First-principles data

Na9Ga4 (Cmcm) (-4.5% biaxial strain parallel to (001)) was studied in PET-OMat-S (machine-learned potential), where its volume equals 25.0 Å³/atom.